Computed values

Q: What does optB88-vdW//rev-vdW-DF2 give for the reaction Ir(C2H4)2(acac)(g) + 9/4 CH3OH(g) → Ir(s) + 2 CH2CO(g) + 9/4 CO(g) + 5 CH4(g) (acac: acetylacetonate) (remark: this method missed its lab check, putting depositions too far uphill)?
A: The electronic reaction energy is 0.65 eV, the reaction free energy with each gas at 1 bar (200 °C) is -4.19 eV, the reaction free energy with each gas at 1 bar (300 °C) is -5.07 eV and the reaction free energy with each gas at 1 bar (400 °C) is -5.93 eV.

Q: What does HSE06 on r2SCAN geometries give for a Zn atom (bonded to 3 O and 1 H; to 4 O without the defect; 1.67 Å from the defect) at interstitial H (charge -1; as H on metal; nearest metals Zn at 1.6 Å, Zn at 1.7 Å, Zn at 2.8 Å, Zn at 3.1 Å and Zn at 3.2 Å) in a-Ga-Zn-O (cation ratio Ga:Zn = 1:5) (remark: such values missed their lab check; a learned potential made the glass; usually not the lowest form at this charge; includes a lasting rearrangement of the glass)?
A: The quadrupole coupling C_Q of ⁶⁷Zn is 25.2 MHz.

Q: What does HSE06 hybrid DFT give for Cr on Ge's site in rutile GeO2 (space group P42/mnm) (charge +1, spin 1/2, about D2h symmetry, nucleus: O with 3 Ge at 1.88 to 1.90 Å, 3.44 Å from the atom with the most spin, mean of 4 alike)?
A: The isotropic ¹⁷O hyperfine coupling a is -2.46 MHz, the axial ¹⁷O hyperfine coupling b (A∥ = a + 2b) is -0.71 MHz, the quadrupole coupling eQVzz/h of ¹⁷O is 8.07 MHz, the field-gradient asymmetry η is 0.13 and the net spin on the atom (in its Voronoi cell) is 0.000 electrons.

Q: What does harmonic transition-state theory on RPBE//rev-vdW-DF2 give for the reaction HfNI3* → HfI3* + N* on Hf/N-terminated HfN(100) (remark: further bonds break past the saddle)?
A: The log10 of the forward rate constant in s⁻¹ (200 °C) is -22.9, the log10 of the forward rate constant in s⁻¹ (300 °C) is -16.7, the log10 of the forward rate constant in s⁻¹ (400 °C) is -12.3 and the log10 of the backward rate constant in s⁻¹ (300 °C, per site at unit coverages) is 7.3.

Q: What does ωB97X-D3(BJ) give for gaseous ZrH(vinyl)3⁻ (doublet, rearranged, anion of: hydridotrivinylzirconium)?
A: The zero-point energy is 3.412 eV.

Q: What does r2SCAN meta-GGA give for cadmium on the aluminum site (Cd_Al) in gold dialuminide (space group Fm-3m, no. 225) (rich limits set by the pure elements or spontaneous vacancies, ignoring other compounds) (remark: not checked against measurements)?
A: The solution energy (Au-rich, Cd from bulk Cd) is 0.12 eV and the solution energy (Al-rich, Cd from bulk Cd) is 0.85 eV.

Task: estimate the HSE06 hybrid DFT result for a Si dangling bond (backed by three O) with added NH2 near the interface of SiO2 on Si(110) (4.3 Å into the amorphous SiO2 from interface 2) (remark: one site in one model; the site was built around H, so may be tight; a lower structure may be missing; not checked against measurements).
Answer: passivation reaction energy (negative if exothermic) exchanging atoms with N2 molecules and H2 molecules (Fermi level at mid-gap of Si) -3.16 eV and passivation reaction energy (negative if exothermic) from NH3, releasing 1/2 H2 (Fermi level at mid-gap of Si) -2.05 eV

Task: estimate the r2SCAN+rVV10 result for B3-type GaN with cation-site occupancies of 25% Be and 25% Si (stress-free, one quasi-random Ga24Be12Si12N48 cell).
Answer: effective coordination number of N 3.7 and mean bond length of N 1.831 Å

Q: What does LAK on r2SCAN geometries give for an O atom (bonded to 3 Ga; 3.04 Å from the defect) at an O vacancy (charge +2; the missing O was bonded to 3 Ga; nearest metals Ga at 1.9 Å, Ga at 2.1 Å, Ga at 2.4 Å, Ga at 3.5 Å and Ga at 3.5 Å) in non-crystalline Ga₂O₃ (remark: such values missed their lab check; a learned potential made the glass)?
A: The quadrupole coupling C_Q of ¹⁷O is 4.17 MHz.

Q: What does r2SCAN meta-GGA give for the B-for-Si substitution at the coincidence interface of TiN(001) on tetragonal MoSi₂(110) (one solute atom per 1.06 nm², matched at 6:12 surface cells, rotated by 1.7°, TiN strained by 2.7% and -3.8%) (remark: not checked against measurements; an idealized interface, with no sites tried inside the TiN)?
A: The free-surface segregation energy from a substitutional site in bulk MoSi2 (negative if bound) (solute on the MoSi2 fracture surface) is -0.38 eV.

Task: estimate the TASK result for a missing arsenic atom near the interface of Al₀.₂₅Ga₀.₇₅As coherently grown on GaAs(001) (7.8 Å into the Al0.25Ga0.75As from interface 2, at a site bonded to 1 Al + 3 Ga) (remark: one site in one model; the same calculation in HSE06 missed its lab check).
Answer: effective correlation energy U (charge +2) -0.39 eV, effective correlation energy U (charge +1) 1.10 eV and effective correlation energy U (charge 0) 0.02 eV

Task: estimate the rev-vdW-DF2//r2SCAN+rVV10 result for the ligand transfer O* + COF2 → O-COF* + F*, which hands F to a top Y atom (originally bonded to 5 O) on clean Y₂O₃(111) slab with the bixbyite structure (1.94 nm² cell) (remark: not checked against measurements; a halogen has also taken the site of a surface O; the ligand ends on another atom).
Answer: reaction energy (from the separated reactants to the product, at the best site found) -3.94 eV

Task: estimate the r2SCAN meta-GGA result for a Ga atom (neighbours O at 1.90, 1.93, 2.00 and 2.08 Å; H at 1.63 Å; nearest metal Ga at 2.85 Å; 1.63 Å from the defect) at interstitial H (charge -1; as H on metal; nearest metals Ga at 1.6 Å, Ga at 1.6 Å, Ga at 2.9 Å, Ga at 3.0 Å and Ga at 3.3 Å) in a-Ga-Zn-O (cation ratio Ga:Zn = 5:1) (remark: such values missed their lab check; a learned potential made the glass; usually not the lowest form at this charge).
Answer: quadrupole coupling C_Q of ⁷¹Ga -21.7 MHz and field-gradient asymmetry η 0.64

Task: estimate the transition-state theory on r2SCAN+rVV10 result for one H2O molecule in borosilicate glass (Si₃₀B₈O₇₂ model, Si:B = 15:4) (at one cell's bottleneck, in a ring of 8 Si, 2 B and 10 O atoms, centred 2.24 Å from the nearest atom of the undisturbed glass, closest contact H to O 2.07 Å) (remark: not checked against measurements; the glass is a bond-switching model; uncertain by an order of magnitude or more; a real film may be far more permeable).
Answer: log10 of the permeability in mol/(m s Pa) (that cell's, dilute gas, 200 °C) -13.5, log10 of the permeability in mol/(m s Pa) (that cell's, dilute gas, 400 °C) -13.7 and log10 of the permeability in mol/(m s Pa) (that cell's, dilute gas, 900 °C) -13.8

Q: What does BEEF-vdW on rev-vdW-DF2 geometries give for an ordered monolayer of the thiol C6H6S (R-SH → RS* + H*, R = phenyl, H* on a surface anion) on adsorbate-free hexagonal-phase La₂O₃(0001) (3.74 molecules per nm², 2 per cell) (remark: this kind of calculation missed its lab check; such changes were mostly too negative; includes a rearrangement of the surface)?
A: The change in work function on coating (the step in the vacuum level, with no band bending) is 0.26 eV.

Task: estimate the HSE06 hybrid DFT result for Ca on Ga's site next to Mg on Ga's site in wurtzite GaN (space group P63mc) (charge 0, spin 1, about C1 symmetry, nucleus: Ga with 4 N at 1.92 to 1.95 Å, 1.93 Å from the atom with the most spin) (remark: the isotropic part lacks core polarization).
Answer: principal ⁶⁹Ga hyperfine value (smallest in size) -50.0 MHz, principal ⁶⁹Ga hyperfine value (middle in size) -51.4 MHz and principal ⁶⁹Ga hyperfine value (largest in size) -52.2 MHz

Q: What does rev-vdW-DF2//r2SCAN+rVV10 give for the reaction H(g) + Cl* → HCl(g) (abstraction by a radical) at a surface C atom on otherwise H-covered diamond(001)-2×1 (a neighbouring C bears H, 1.01 nm² cell) (remark: not checked against measurements)?
A: The adsorption energy before reaction (negative if bound) is -0.09 eV, the reaction energy (from the separated reactants to the separated products) is -0.65 eV, the reaction energy (from the separated reactants to the adsorbed products, before desorption) is -0.83 eV and the desorption energy of the gaseous product is 0.18 eV.

Q: What does r2SCAN+rVV10 give for a C atom (bonded to 2 H, C and Si) of intact adsorbed Si(nPr)(OMe)3 on hydroxylated anatase TiO₂ (001) facet with 4.7 singly coordinated OH groups per nm² (coverage 0.78 per nm²) (remark: the real surface's full reconstruction is left out)?
A: The shortest bond length C-H is 1.09 Å, the longest bond length C-H is 1.10 Å, the bond length C-C is 1.53 Å, the bond length C-Si is 1.87 Å and the height above the adsorbate-free surface's top heavy atom is 2.1 Å.

Task: estimate the PBE0-D3(BJ)//ωB97X-D3(BJ) result for the gas-phase reaction NbCl₅ + CH₃CH₂OH → Nb(CH₃CH₂O)Cl₄ + HCl (remark: the same calculation in ωB97M-V missed its lab check on transition metals' reaction enthalpies).
Answer: reaction enthalpy at 298 K -37.6 kJ/mol

Task: estimate the B3LYP-D4/C-PCM result for the first transition state in the aqueous oxidation of the Si-Si bond of Si(NH2)3-SiH3 (a cluster model of silicon-rich nitride) by peracetic acid (3 further explicit waters, etchant at 1 mol/L, multistep oxidation; at this point: Si-O forms).
Answer: Si-Si distance (bond to the leaving group) 2.341 Å, magnitude of the imaginary frequency 87 cm-1, Si-O distance (forming bond) 2.364 Å and angle between the forming bond and the bond to the leaving group 83 degrees

Q: What does harmonic transition-state theory on optB88-vdW//rev-vdW-DF2 give for the reaction Al(CH3CH(CH2)CH3)3* → Al(CH3CH(CH2)CH3)2* + CH3CH(CH2)CH3* on Al-terminated RuAl(100) precovered with 1.9 (EtCp) per nm² (1.61 nm² cell) (remark: the same calculation in rev-vdW-DF2 missed its lab check on clean surfaces' barriers; the layer rearranges into a lower form than its reference; counts from the reactant's rearranged layer; the top may be too high, as its layer is in a higher form than the reactant's; the search may have missed a lower arrangement of the layer; may be too fast, as any rise to the separated fragments isn't counted)?
A: The log10 of the forward rate constant in s⁻¹ (200 °C) is 4.3, the log10 of the forward rate constant in s⁻¹ (300 °C) is 5.6 and the log10 of the forward rate constant in s⁻¹ (400 °C) is 6.4.

Task: estimate the r2SCAN on r2SCAN+rVV10 geometries result for an O atom (in CO2; bonded to C, and to Si of the surface) of reacted CO2 (inserted into a surface Si-Si bond) on NH₂/H-terminated Si(100)-(2×1) (one of each per dimer, all NH₂ on the same side of the dimer row) (coverage 0.85 per nm²) (remark: other products may be lower).
Answer: Bader charge of O (ground state) -1.41 e, Bader charge of O (with the core hole, counting its charge) -0.83 e and adsorbate's gain of Bader electrons with the core hole (which overstates the charge transfer) 0.36

Task: estimate the TASK result for a phosphorus vacancy near the interface of Al₂O₃ with the In-terminated (001) surface of InP (4.9 Å into the InP from interface 2, the lower cation-terminated (001) face of InP against Al2O3, at a site bonded to 4 In) (remark: one site in one model; shallow levels aren't counted).
Answer: stable charge with the Fermi level at the VBM of InP 1 e and stable charge with the Fermi level at the CBM of InP -1 e

Q: What does r2SCAN+rVV10 give for B3-type AlN with cation-site occupancies of 4.17% Zn and 4.17% Sn (stress-free, one quasi-random Al44Zn2Sn2N48 cell)?
A: The effective coordination number of Al is 4.0, the mean bond length of Al is 1.892 Å, the effective coordination number of Sn is 4.0, the mean bond length of Sn is 2.042 Å, the effective coordination number of Zn is 4.0 and the mean bond length of Zn is 2.018 Å.

Task: estimate the r2SCAN meta-GGA result for an O atom (neighbours Ga at 1.91 Å (which has 4 O), Ga at 1.92 Å (4 O), In at 2.26 Å (5 O); 1.64 Å from the defect) at an O vacancy (charge +2; the missing O was bonded to 3 Ga; nearest metals Ga at 1.9 Å, Ga at 2.1 Å, Ga at 2.4 Å, Ga at 3.1 Å and In at 3.3 Å) in amorphous In-Ga oxide (In:Ga = 1:2) (remark: not checked against measurements; a learned potential made the glass; without the cell's charged background, about 0.2 eV higher per unit of positive charge; with the core hole its sign may differ).
Answer: initial-state O 1s binding-energy shift (relative to its element's mean in the defect-free film) 0.92 eV and initial-state O 1s binding-energy shift (relative to the same atom without the defect) 1.06 eV

Q: What does r2SCAN molecular dynamics give for the recoil ejection of H from the surface of initially bare Mo(110), then modified (added H: 28.6 per nm²) (kick along the outward normal to the H atom, which has 1 H-Mo bond to the surface and is outermost, 0.84 nm² cell at 0 K, one trajectory after a recoil of 2.838 eV)?
A: The greatest force pulling the H back is 2.48 eV/Å, the rise of the H at the greatest force is 0.62 Å, the angle of its flight from the normal (as the H comes clear) is 37 degrees, the kinetic energy of its lateral motion (as the H comes clear) is 0.05 eV, the kinetic energy of the slab (as the H comes clear) is 0.08 eV and the largest displacement in the slab (as the H comes clear) is 0.93 Å.

Q: What does harmonic transition-state theory on RPBE//rev-vdW-DF2 give for RuCl₂(CO)₃* + H* -> RuCl(CO)₃* + HCl* on Ru (0001) (remark: the path's real top is probably higher; only an estimate, as no saddle converged)?
A: The log10 of the forward rate constant in s⁻¹ (200 °C, per site at unit coverages) is -3.2, the log10 of the forward rate constant in s⁻¹ (300 °C, per site at unit coverages) is -0.3 and the log10 of the forward rate constant in s⁻¹ (400 °C, per site at unit coverages) is 1.7.

Q: What does HSE06 on r2SCAN geometries give for an O atom (bonded to 2 In and 2 Zn; 3.90 Å from the defect) (the lower in coupling of 2 such) at an O vacancy with one H 4.1 Å away (charge -1; as H on metal; the missing O was bonded to 1 In and 3 Zn; the metals nearest to the vacant site are In at 1.4 Å, Zn at 1.8 Å, Zn at 2.1 Å, Zn at 2.7 Å and Zn at 3.3 Å) in a-In-Zn-O (cation ratio In:Zn = 1:3) (remark: such values missed their lab check; a learned potential made the glass; it may ionize in a larger cell; metals trap two of the electrons, and in HSE06 such forms are almost never as stable as charge +1; the sign means little, as η is near 1)?
A: The quadrupole coupling C_Q of ¹⁷O is -2.86 MHz.

Task: estimate the PBEsol on rescaled r2SCAN geometries result for a freestanding (101) thin film (t = 1.65 nm) of diplatinum silicide (space group I4/mmm, no. 139) (15 atomic layers, both faces Pt-terminated and cut 0.82 Å above the next Si layer) (remark: not checked against measurements).
Answer: excess energy over the bulk crystal (0 K) 0.178 eV/atom and excess energy per nominal surface area (0 K) 1.52 J/m²

Task: estimate the ωB97M-V/C-PCM//B3LYP-D4 result for aqueous Si-O scission with H₃PO₄ as the etching species (Si(OH)₃-OSi(OH)₃ cluster for SiO₂) (no further explicit waters, etchant at 1 mol/L, associative path) (remark: this method missed its lab check).
Answer: Gibbs energy of the reactant complex relative to the separated reactants (25 °C) -10.3 kJ/mol, Gibbs energy of the first transition state relative to the separated reactants (Si-O forms and H transfer, 25 °C) 68.0 kJ/mol, Gibbs energy of the intermediate relative to the separated reactants (adduct, 25 °C) 64.5 kJ/mol and Gibbs energy of the product complex relative to the separated reactants (25 °C) 24.6 kJ/mol

Task: estimate the DFT (PBEsol) result for wz-AlN:Li,Ti with 8.33% Li and 16.7% Ti as percentages of all cation sites (stress-free, one quasi-random Al36Ti8Li4N48 cell, lowest unconstrained path found for polarization reversal in 48 formula units) (remark: not checked against measurements).
Answer: switching barrier 63.5 meV per formula unit

Task: estimate the r2SCAN+rVV10 result for the reaction Si-H + HCl → Si-Cl + H2 of one molecule with one Si-H bond in hydrogenated amorphous silicon carbonitride (a-SiCN:H, 21 at.% H, Si₄₆N₃₂C₂₆H₂₈ cell) (at one 1.5 Å bond picked as typical, with the attacked Si bonded to H at 1.50, C at 1.78, C at 1.82 and C at 1.97 Å, and the leaving H to 1 Si) (remark: this method missed its lab check on reaction energies; the glass is a bond-switching model; this glass's gap and easiest reactions may be those of defects).
Answer: free energy of reaction (each gas at 1 bar, with the by-product removed to the gas, 25 °C) -0.98 eV, free energy of reaction (each gas at 1 bar, with the by-product removed to the gas, 400 °C) -0.88 eV and free energy of reaction (each gas at 1 bar, with the by-product removed to the gas, 900 °C) -0.78 eV